DFT results

crystal & symmetry & system & functional & remark & isotropic hyperfine constant a(²⁹Si) [MHz] & silicon-29 dipolar hyperfine coupling constant (A∥ − A_iso)/2 [MHz] \\
\hline
4H-silicon carbide & P63mc & complex formed by a F-on-C substitution and a vanadium-on-Si substitution, 4H polytype, charge -1, spin 3/2, on the hexagonal site of Si and the quasi-cubic site of C, about Cs symmetry, nucleus: Si with 4 C at 1.84 to 1.91 Å, 3.17 Å from the atom with the most spin, mean of 2 alike & r2SCAN on HSE06 geometries & the isotropic part lacks core polarization & -9.16 & -0.71 \\